Computed values

With ωB97M(2)//PBE0-D3(BJ), we obtain for the gas-phase reaction IF5 → IF4 + F (remark: not checked against measurements) a bond dissociation enthalpy (BDE) at 298 K of 380.1 kJ/mol. With r2SCAN+rVV10, we obtain for a 3-atom In cluster on α-cristobalite SiO2(101) with 4.9 F per nm² (lowest form found, unreacted with the surface) (remark: this method missed its lab check; rests on an intact structure that is metastable against reacting with the surface) an energy per atom to break the cluster up completely into isolated adatoms on the surface of 0.89 eV, an energy cost of splitting off one atom as an isolated adatom of 1.49 eV and an average binding energy per atom of the supported cluster, free-atom reference (positive = bound) of 1.18 eV. Calculations on Al in place of one Rh atom 2.3 Å below the Al/Rh-terminated RhAl(110) surface with rev-vdW-DF2 yield a perpendicular height of aluminum measured from the outermost atoms of the clean surface of -1.92 Å, an Al displacement from the ideal lattice site of 0.33 Å, a shortest Al–Rh distance of 2.59 Å, a r(Al–Al) to the nearest neighbouring Al atom of 2.68 Å, a Bader charge of the aluminum atom of 1.14 e and a Δr_max (host atoms) of 0.37 Å. Calculations on the reaction Mg* + 2 F* + HBr(g) → Mg vacancy + MgFBr(g) + HF(g) at a top Mg atom (originally bonded to 5 F) on MgF2(110) (1.58 nm² cell) with HSE06-D3(BJ)//r2SCAN+rVV10 (remark: r2SCAN+rVV10 missed its lab check on which materials etch) yield a ΔE_rxn per atom removed (overall reaction) of 5.57 eV. With r2SCAN-D4//ωB97X-D3(BJ), we obtain for the gas-phase dissociative ionization e⁻ + Y(OMe)2 → Y(OMe)⁺ + OCH3 + 2 e⁻ (remark: not checked against measurements) a thermodynamic threshold energy at 0 K of 10.27 eV. With scalar-relativistic r2SCAN, we obtain for an isolated pair of neutral Mo and Pb atoms (lowest electronic state found, spin-unrestricted) (remark: spin-contaminated, so the true ground state's may differ) a number of excess majority-spin electrons at a distance of 0.5 Å of 2, a number of excess majority-spin electrons at a distance of 2 Å of 4, a number of excess majority-spin electrons at a distance of 2.2 Å of 4, a number of excess majority-spin electrons at a distance of 2.4 Å of 4 and a number of excess majority-spin electrons at a distance of 2.6 Å of 4. With optB86b-vdW, we obtain for a 4-layer stack of GaS in AbbA BccB AbbA BccB stacking (sites labeled bottom to top, uppercase for anions and lowercase for cations) (remark: not checked against measurements) an in-plane lattice parameter a constrained to the monolayer value of 3.592 Å, an interlayer E_bind (per interface) of 19.26 meV/Å^2, a ΔV (top vacuum − bottom vacuum) of -15.8 mV and an out-of-plane dipole moment per unit area P_2D (positive upward) of -0.140 pC/m. With r²SCAN, we obtain for an Ir substitutional on In in bixbyite In₂O₃ (Ia3̄) (lowest-energy structure taken separately for each charge) (remark: not checked against measurements) a (+2/+1) defect level above the top of the valence band of 0.67 eV, a ∂(ε(+2/+1) − E_VBM)/∂P of -13 meV/GPa and a linear pressure coefficient of E_CBM − ε(+2/+1) of 47 meV/GPa. Calculations on the electron-induced dipolar dissociation of gaseous IF₂ into F⁻ and IF⁺ with CCSD(T)//ωB97X-D3(BJ) (remark: not checked against measurements) yield a thermodynamic threshold energy at 0 K of 9.08 eV. With HSE06 on r2SCAN+rVV10 geometries, we obtain for polar Pca2₁ ZrO₂ containing Mg on 3.12% of cation sites together with compensating O-site vacancies on 1.56% of O sites (zero external stress, single Zr₃₁MgO₆₃ SQS cell, lowest-lying free (unconstrained) switching path found, 32-f.u. cell) a calculated bandgap energy (at the transition state) of 5.52 eV. With HISS, we obtain for a stack of SiO2 on diamond(111) (interface #1) (remark: one small model of the interface; the same calculation in HSE06 missed its lab check) a valence band offset (VBM of diamond less that of amorphous SiO2) of 3.89 eV and a conduction band offset (CBM of amorphous SiO2 less that of diamond) of -1.36 eV. With rev-vdW-DF2, we obtain for CH₂NCH adsorbed on the Si-terminated (112) surface of tetragonal MoSi₂ (remark: this method missed its lab check) a ΔE_form with CH₄, NH₃ and H₂ gases as the energy reference of 2.38 eV. Calculations on CH₃CH(CH₃)OH* → CH₃CH(CH₂)OH* + H* on Ir(111) precovered with 11.6 F/nm² (supercell area of 1.03 nm²) with harmonic transition-state theory on rev-vdW-DF2 (remark: this method missed its lab check on clean surfaces' barriers; may be too fast, as any rise to the separated fragments isn't counted) yield a log10(k_f/s⁻¹) at 200 °C of 8.6, a log10(k_f/s⁻¹) at 300 °C of 9.3 and a log10(k_f/s⁻¹) at 400 °C of 9.8. With HSE, we obtain for wurtzite AlN with Ge on 6.25% of the cation sites and compensating vacancies on 2.08% of the cation sites (stress-free, one quasi-random Al44Ge3N48 cell) (remark: the same calculation in r2SCAN+rVV10 missed its lab check) a high-frequency relative permittivity ε_∞ perpendicular to c of 4.19 and an electronic dielectric constant along [0001] of 4.36. Calculations on a Zn atom (neighbours O at 1.90, 1.93 and 1.94 Å; H at 1.76 Å; nearest metal Zn at 2.92 Å; 1.76 Å from the defect) at interstitial H (charge 0; as H on metal; nearest metals Zn at 1.8 Å, Zn at 1.8 Å, In at 2.7 Å, Ga at 2.9 Å and In at 3.1 Å) in InGaZnO₄ (amorphous, low density, 4.75 g/cm³) with HSE06 on r2SCAN geometries (remark: a learned potential made the glass; the structure isn't a minimum in HSE06; the isotropic part lacks core polarization; this form is never the stable one in HSE06) yield an isotropic ⁶⁷Zn hyperfine coupling constant of -9.6 MHz, a smallest-magnitude principal value of the ⁶⁷Zn hyperfine tensor of 6.8 MHz, a ⁶⁷Zn hyperfine tensor eigenvalue of second-largest magnitude of -13.2 MHz and a principal ⁶⁷Zn hyperfine coupling constant of largest magnitude of -22.6 MHz. Calculations on the electron-induced loss of a singly charged chlorine cation from gas-phase MoF₂Cl₂ leaving neutral MoF₂Cl and 2 free electrons with r2SCAN-D4//ωB97X-D3(BJ) (remark: not checked against measurements) yield a thermodynamic threshold energy at 0 K of 16.60 eV. With r2SCAN ΔSCF on r2SCAN+rVV10 geometries, we obtain for a surface Ru atom (bonded to H and 9 Ru; level with the adsorbate-free surface's top heavy atom; one of 4 alike) beside reacted Mo(C6H6)2 (split into C12H10Mo (on Ru) and 2 × H (on Ru)) on Ru(0001) (clean surface) (θ = 0.99 nm⁻²) (remark: its lab check passed, but had no case like this; other products may be lower) an E_B(Ru 3d5/2) (E_F = 0, calibrated to one experimental line) of 279.65 eV, a Ru 3d5/2 core-level shift with respect to the substrate line of -0.34 eV, a Ru 3d5/2 initial-state shift vs. the substrate line of -0.28 eV and a final-state (screening) contribution to the Ru 3d5/2 binding energy shift from the substrate line of -0.06 eV. With PBE0-D3(BJ), we obtain for gaseous SiHMe(OEt)2 a permanent dipole moment of 1.00 D, an ε_HOMO of -7.96 eV, a calculated E_gap (HOMO-LUMO) of 7.80 eV, a ZPVE of 493.8 kJ/mol, a S° at T = 298 K of 449 J/(mol K) and a strongest infrared absorption peak, harmonic wavenumber of 1147 cm-1. With r2SCAN+rVV10, we obtain for monoclinic (P21/c) ZrO₂ with Y on 12.5% and Ge on 6.25% of cation sites and compensating vacancies on 3.12% of O sites (stress-free, Zr₂₆Y₄Ge₂O₆₂ SQS supercell, one configuration) a mean BEC of Y of 3.93 e, a mean BEC of Zr of 5.18 e, a mean BEC of Ge of 4.44 e and a mean BEC of O of -2.57 e. Calculations on an O atom (bonded to 1 Ga and 2 Zn; 1.95 Å from the defect) at an O vacancy holding two H (charge +2; as one H on metal and a hydroxyl; the missing O was bonded to 1 In and 3 Zn; nearest metals Zn at 1.9 Å, Zn at 2.0 Å, Zn at 2.4 Å, In at 2.6 Å and Ga at 3.1 Å) in amorphous 1:1:4 indium-gallium-zinc oxide with HSE06 on r2SCAN geometries (remark: such values missed their lab check; a learned potential made the glass) yield an oxygen-17 quadrupolar coupling C_Q of -3.71 MHz. With transition-state theory on optB88-vdW//r2SCAN+rVV10 (no better than guessing on published processes), we obtain for the initial uptake of HfCl4 after the inhibitor (dimethylamino)trimethylsilane (100 Pa; a full layer wherever it stays) on bare W(110) versus amorphous Si₃N₄ with 4.3 NH₂ and 4.3 NH per nm² (precursor pressure at the surface 10 Pa) (remark: r2SCAN+rVV10 missed its lab check on sticking probabilities; first steps on ideal surfaces, not a film's selectivity; one patch of a glass that a learned potential made; the slab has a lower form; this approach missed its lab check on selectivity; uptake on Si3N4 may be too high; uptake on W(110) is rough) a log10 of the uptake rate ratio of W(110) to Si₃N₄ at 150 °C of -5.7 and a log10 of the uptake rate ratio of W(110) to Si₃N₄ at 250 °C of -5.5. Calculations on the Si-O bond-breaking step in wet etching of SiO₂ (modeled by the Si(OH)₃-OSi(OH)₃ cluster) by liquid water (3 additional explicit water molecules, pure water, associative mechanism) with DLPNO-CCSD(T)/CBS//B3LYP-D4 plus ωB97M-V/SMD solvation (remark: this method missed its lab check; the change with temperature is unreliable) yield a log10 of the Eyring rate constant per bond (s⁻¹) in pure water at 80 °C of -2.5 and a log10 of the Eyring rate constant per bond (s⁻¹) in pure water at 160 °C of -1.6. With LAK ΔSCF on r2SCAN geometries, we obtain for a Ga atom (with a share of the trapped electrons; neighbours O at 1.91, 1.93 and 2.10 Å; nearest metal Ga at 2.48 Å; 3.69 Å from the defect) at interstitial H (charge -1; as a hydroxyl; nearest metals Ga at 2.4 Å, Ga at 2.7 Å, Ga at 3.6 Å, Ga at 3.7 Å and Ga at 3.7 Å) in amorphous Ga2O3 (remark: not checked against measurements; a learned potential made the glass; metals trap two of the electrons, and in HSE06 such forms are almost never as stable as charge +1; without the cell's charged background, about 0.2 eV higher per unit of positive charge) a Ga 2p XPS binding energy shift vs. the mean over Ga atoms in the defect-free film of -0.62 eV. Calculations on interstitial H in Ag (Fm-3m) (in the lowest form on its migration path) with RPBE (remark: a rival form or path lies close; the same calculation in PBEsol missed its lab check) yield an isotropic elastic dipole (positive for lattice expansion) of 1.5 eV. Calculations on the second transition state in the aqueous cleavage of the Si-O bond of Si(OH)-O at a corner of the cage Si4O6, whose other corners bear H (a cluster model of SiO2) by water (3 further explicit waters, in pure water, associative path; at this point: H transfer) with ωB97M-V/SMD//B3LYP-D4 yield a Si-O Wiberg bond order (bond to the leaving group) of 0.54, an IAO atomic charge at the Si centre of 1.86 e and an IAO atomic charge on the departing O atom of -1.03 e. Calculations on O trapped at a vacancy in V (Im-3m) (vacancies in equilibrium, under 1 bar of O2, if no compound forms) with r2SCAN+rVV10 on rescaled r2SCAN geometries (remark: not checked against measurements; run without spin, though r2SCAN would give the crystal moments; beyond the dilute limit, so only a formal value) yield a base-10 logarithm of the solid solubility of oxygen at 100 °C in atoms per matrix atom of 30.9, a base-10 logarithm of the solid solubility of oxygen at 400 °C in atoms per matrix atom of 15.4 and a base-10 logarithm of the solid solubility of oxygen at 800 °C in atoms per matrix atom of 8.2. With ωB97X-D3(BJ), we obtain for the gas-phase reaction SiCl3(CH2CH2CH3) + HOSiH2OSiH2OH → SiCl2(CH2CH2CH3)(OSiH2OSiH2OH) + HCl (second reactant: a molecular model of a pair of neighbouring silanols; surface modeled: silica) a H-O Mayer bond order (longer reacting bond in the second reactant) of 0.93. With r2SCAN-D4//ωB97X-D3(BJ), we obtain for the gas-phase dissociative ionization e⁻ + Si(NMe2)3(OiPr) → Si(NMe2)2(OiPr) + NMe2⁺ + 2 e⁻ (remark: not checked against measurements; a ground state's spin is unsure; the ion is taken intact, though it has a lower isomer) a thermodynamic threshold energy at 0 K of 12.49 eV. Calculations on the reaction MoO2(acac)2(g) + CH3CH(CH3)OH(g) → Mo(s) + CH3C(CH3)O(g) + 4 CH3CHO(g) + 2 CO(g) (acac: acetylacetonate) with ωB97M(2) with measured sublimation enthalpies (remark: the same calculation in ωB97M-V missed its lab check) yield a heat of reaction at 298 K (ΔH) of 4.40 eV. Calculations on the complex formed by substitutional Se and substitutional Sb in Si (total magnetic moment 0 μB for q = +1 and 1 μB for q = 0) with DD-r2SCAN (remark: it has rearranged away from the named sites; such barriers missed their lab check, and real ones can be far lower) yield an electron capture barrier from Marcus theory (initial charge state +1) of 0.11 eV. With scalar-relativistic CCSD(T), we obtain for an isolated pair of neutral Fe and Hg atoms (lowest electronic state found, relative to the separate atoms) (remark: not checked against measurements; less sure, as one determinant describes the pair poorly) an interaction energy ΔE_int at 1.1 Å of 113.9 eV, an interaction energy ΔE_int at 1.4 Å of 34.75 eV, an interaction energy ΔE_int at 1.6 Å of 15.75 eV, an interaction energy ΔE_int at 2 Å of 3.237 eV and an interaction energy ΔE_int at 2.2 Å of 1.550 eV. With r²SCAN, we obtain for an Cu atom inserted into amorphous HfO₂ (charge state q = +1, lowest-energy site per supercell, averaged over supercells) (remark: this method missed its lab check; a learned potential made the glass) a nearest-neighbor distance of Cu of 1.88 Å.